Intact adsorbed SiH2 on hydroxylated α-Al2O3(0001) surface with 15.3 bridging OH groups per nm² (surface coverage 0.73 nm⁻²) was studied in r²SCAN on r²SCAN+rVV10 geometries, where its ΔVL on adsorption with respect to the adsorbate-free substrate equals 0.74 eV.